Calculated properties

unpassivated In0.5Ga0.5As(110) surface, etch step *InF + HF(g) → *InF-F + H (on 1 As) (HF splitting its H-F bond; once the site has reacted with 1 HF), simulation cell of 1.46 nm²; r2SCAN+rVV10 (remark: not checked against measurements; a higher saddle may lie on the way; other bonds change too; the alloy is an ordered stand-in; the product isn't quite the equation's; the saddle covers only a later part of the step; the saddle covers only part of the step); reverse barrier 0.46 eV
monoclinic Ga2O3, Be–Li complex (Be_Ga–Li_i), most stable configuration of each charge state; DD-r2SCAN (remark: the supercell may bias an open shell's anisotropy; not checked against measurements); lowest principal elastic dipole moment at charge +1 and E_F = E_v (positive sign: defect expands the lattice) -8.0 eV; middle principal elastic dipole moment at charge +1, Fermi level at VBM (sign convention: positive expands the crystal) 3.0 eV; largest elastic dipole eigenvalue at charge +1, Fermi energy at the valence-band maximum (positive if the lattice expands) 9.2 eV
clean NiSi(010) (Pnma setting, b the shortest axis), Cl atom (bonded to Ga, and to Si of the surface) of intact adsorbed GaCl3, adsorbed at a surface density of 0.89 × 10¹⁴ per cm²; r2SCAN ΔSCF on r2SCAN+rVV10 geometries (remark: its lab check passed, but had no case like this; the thin slab distorts; the surface is metastable, as it has a lower form; partly dissociated, with a bond stretched by over 18%; at best metastable, as a reacted form is lower); Cl 2p3/2 core-level binding energy (CLBE, Fermi-level reference, aligned to one measured peak) 199.15 eV
sphalerite ZnSe, substitutional As impurity at the Zn site (As_Zn), charge state +1, free-carrier scattering neglected, defect concentration 1 × 10²⁰ cm⁻³, T = 300 K, RTA; r2SCAN + T-matrix and Boltzmann transport (remark: this method missed its lab check on dopants that give free carriers; the defect's scattering is probably a little low); phonon frequency at 50% cumulative lattice thermal conductivity 1.6 THz; phonon mean-free-path threshold below which 50% of heat conduction occurs 65 nm
BAs (space group #216), Ge_As at the As core of the 90° Shockley partial dislocation, Burgers vector 1/6⟨112⟩, line along ⟨110⟩, glide plane (111), core structure: glide set, with the double-period reconstruction, one defect per 13.5 Å of line; HSE06 on r2SCAN geometries (remark: not checked against measurements); stable q (core site, E_F 46% of the way from VBM to CBM) -1 e; most stable charge state in the bulk with the Fermi level 46% of the way up the gap -1 e
the aqueous equilibrium [Ti(NH3)(H2O)5]³⁺ ⇌ [Ti(NH3)(OH)(H2O)4]²⁺ + H⁺; ωB97M-V/C-PCM//B3LYP-D4 with no outer waters and a literature proton hydration energy (remark: the same calculation in ωB97M-V/SMD missed its lab check); acid dissociation constant (pKa) at 25 °C -14.3
0.5 ML O(3-fold hollow)/Mo(110)-(2×1), surface Mo atom (bonded to O and 10 Mo, and to Cl of the adsorbate; 1.1 Å below the adsorbate-free surface's top heavy atom; one of 3 alike) beside intact adsorbed WCl5, adsorbed at a surface density of 0.89 × 10¹⁴ per cm²; r2SCAN ΔSCF on r2SCAN+rVV10 geometries (remark: its lab check passed, but had no case like this; partly dissociated, with a bond stretched by over 18%; at best metastable, as a reacted form is lower; may include a change of magnetic state); Mo 3d5/2 core-level binding energy (CLBE, Fermi-level reference, aligned to one measured peak) 228.09 eV; E_B(Mo 3d5/2) − E_B(substrate Mo 3d5/2) 0.19 eV; Mo 3d5/2 final-state shift vs. the substrate line -0.13 eV
Zn on 1L 1T-PtSe2 (one adsorbed atom); rev-vdW-DF2 (remark: the same calculation in r2SCAN+rVV10 missed its lab check on metal adatoms); energy change on adsorbing an isolated atom on the surface (negative if bound) -0.190 eV
4H-SiC, substitutional Zn impurity at the Si site (Zn_Si), 4H polytype, Si(h) site, q = -1, 1 unpaired electron, no phonon-carrier scattering, directionally averaged; PBEsol (partly with r2SCAN force constants) + T-matrix and Boltzmann transport (remark: the same calculation in r2SCAN missed its lab check on dopants that give free carriers; the defect's scattering is probably a little low; leaves out scattering by the defect's spin or reorientation; rough, as its electronic state depends on the k-points; sensitive to a small gap between the defect's levels); concentration of defects at which the phonon thermal conductivity at 300 K falls by 10% 1.9e+18 cm⁻³; concentration of defects at which the phonon thermal conductivity at 300 K falls by 50% 4.9e+19 cm⁻³
Al2Au (space group #225), bound B–vacancy pair, with the vacancy on the Al site,, B (neighbours: 7 Al, 1 Au), one Au shifted to an Al site, energy incl. vacancy formation, B referenced to its α-rhombohedral phase, removed Al to the pure element; PBEsol on rescaled r2SCAN geometries (remark: not checked against measurements); dissolution energy neglecting zero-point vibrations 2.35 eV
near-interfacial O_i defect in an a-Al2O3/a-In3GaZn2O8 stack, located 2.9 Å from interface 2 within a-Al2O3, at q = +2 bonded to 2 Al + 1 In, at q = -2 bonded to 2 Al + 1 Zn; DFT-HSE06 (remark: one site in one model; a metastable level; includes a wider rearrangement of the stack; not converged with the cell's size; its depth differs with its charge; this method missed its lab check); E(-1/-2) − E_V, with E_V of amorphous In3GaZn2O8 0.87 eV; separation between the amorphous In3GaZn2O8 conduction-band edge and the -1/-2 trap level, E_C − E_t 1.39 eV; E(-1/-2) − E_V, with E_V of amorphous Al2O3 1.34 eV; separation between the amorphous Al2O3 conduction-band edge and the -1/-2 trap level, E_C − E_t 4.09 eV
atomic B on the Al-terminated NiAl(100) surface, 1.5 B atoms/nm², most stable site; rev-vdW-DF2; largest shift in a host atom's position 0.20 Å; elastic strain energy stored in the host lattice 0.18 eV
bulk SnF4 (space group I4/mmm), etch reaction SnF4(s) + 4 HNMe2(g) → Sn(NMe2)4(g) + 4 HF(g); rev-vdW-DF2//r2SCAN+rVV10 (remark: only r2SCAN+rVV10 has a lab check's verdict); overall reaction energy per atom removed 3.59 eV
gadolinium and fluorine co-doped monoclinic Hf0.5Zr0.5O2 (P21/c) with cation-site and anion-site dopant fractions of 12.5% and 6.25% respectively, fully relaxed Hf14Zr14Gd4O60F4 supercell, one special quasi-random structure; r2SCAN+rVV10; Born effective charge Z* of Gd (average) 3.97 e; Born effective charge Z* of Hf (average) 5.13 e; Born effective charge Z* of Zr (average) 5.18 e; Born effective charge Z* of O (average) -2.57 e; Born effective charge Z* of F (average) -1.53 e
ZrBaO3(110) surface (space group #221), cubic perovskite structure, 17.8 Å slab, relaxed in the 1×1 cell, a cut that shares one atomic plane's atoms between the two sides, with O outermost on both sides, for the Zr atom 1.08 Å below the outermost atom; DFT-r2SCAN; vertical shift from the bulk lattice site (positive towards the vacuum) -0.05 Å; in-plane shift Δr_∥ from the bulk lattice site 0.19 Å; net Bader charge 2.51 e; shortest Zr-O interatomic distance 1.92 Å
alpha-cristobalite SiO2 (101) surface carrying 4.9 × 10¹⁴ single silanols/cm², band of the O-H stretch of weakly hydrogen-bonded OH bonded to Si (one mode per cell) at the reacting site after the step O-H* + Hf(MeCp)2Me(OMe) → O-Hf(MeCp)Me(OMe)* + MeCpH, in-plane cell area of 1.6 nm²; DFT-PBEsol (remark: the product may have lower forms); average length of the stretching bonds 0.978 Å
bare Rh(111), band of the symmetric C-H stretch of CH3 bonded to Al and Rh (one mode per cell) at the reacting site before the step Cl* + AlMe2* → AlMe2Cl (earlier: AlMe2Cl monomer dissociates at its bond to Cl), 1.0 nm² cell; r2SCAN+rVV10 (remark: not checked against measurements); out-of-plane IR intensity per cell 2.7 km/mol
amorphous gallium-zinc oxide (1:1 Ga:Zn), O atom (bonded to 2 Ga and 1 Zn; 2.80 Å from the defect) at interstitial H (charge -1; as H on metal; nearest metals Zn at 1.6 Å, Zn at 1.6 Å, Ga at 2.7 Å, Ga at 3.0 Å and Ga at 3.4 Å); DFT-r2SCAN (remark: not checked against measurements; a learned potential made the glass; usually not the lowest form at this charge; includes a lasting rearrangement of the glass; without the cell's charged background, about 0.2 eV higher per unit of positive charge; with the core hole its sign may differ); initial-state contribution to the O 1s binding energy shift from the average over O atoms in the defect-free film 0.25 eV; initial-state O 1s core-level binding energy shift relative to the same atom in the defect-free structure -0.23 eV
ZrHfO4 (space group #7), N–Sr complex (N_O–Sr_Hf), polar orthorhombic phase, Hf and Zr in alternate (001) planes, charge -1, at a 4-fold site of O, C1 symmetry, local vibrational mode: the only one, mainly a stretch of O-N; PBEsol at r2SCAN's lattice (remark: its lab check passed, but had no case like this; may lie within the host's longitudinal optical band); harmonic wavenumber 819 1/cm
As on Ga's site with added H near the interface of Al2O3 on As-terminated In0.5Ga0.5As(001), 5.5 Å into the In0.5Ga0.5As from interface 1, the upper As-terminated (001) face of In0.5Ga0.5As against Al2O3; DFT-HSE06 (remark: one site in one model; this method missed its lab check); isotropic 75As hyperfine parameter at the most spin-polarized atom in charge state 0 283.6 MHz
CCCH2CH2CHO adsorbed on Ir(100); RPBE//rev-vdW-DF2 (remark: the same calculation in rev-vdW-DF2 missed its lab check); reaction energy to form it from the gases CH4, H2O and H2 6.24 eV
ZnGaInO4 (space group #10), W–O complex (W_In–O_i), ordered-cation cell, In site, coordination number 6 (O), d_avg = 2.19 Å, M = 0 μB (q = +1), M = 1 μB (q = 0), metastable at q = +1; DD-r2SCAN (remark: such values missed their lab check); vertical excitation energy from the defect level to the CBM, initial charge state 0 1.95 eV; vertical photoluminescence energy for hole capture at charge 0 2.13 eV
hydrolytic Si–O bond cleavage in the titanium silicate cluster Si(OH)3-OTi(OH)3 with aqueous H3O⁺ as the acid, microsolvated by 3 extra waters, 1 mol/L etchant, associative route; B3LYP-D4/C-PCM (remark: this method missed its lab check; the metal has fewer neighbors than in many solids, so may react far more easily than its film; the metal may hold too few waters; forms with a further bridge, which can be much lower, were left out); Gibbs energy change at 25 °C on going from the structure at the foot of the ωB97M-V barrier to the one at its top 74.7 kJ mol⁻¹
HCOOH* → CHOH* + O* on Ru(10-15) with 2.4 Me-amd per nm², 1.69 nm² cell, Me-amd: N,N'-dimethylacetamidinate; harmonic transition-state theory on r2SCAN+rVV10//rev-vdW-DF2 (remark: the same calculation in rev-vdW-DF2 missed its lab check on clean surfaces' barriers); log10(k_1/s⁻¹), forward step, T = 200 °C 7.0; log10(k_1/s⁻¹), forward step, T = 300 °C 7.9; log10(k_1/s⁻¹), forward step, T = 400 °C 8.6; log10 k_b (s⁻¹ per site, unit coverages) at 300 °C -0.7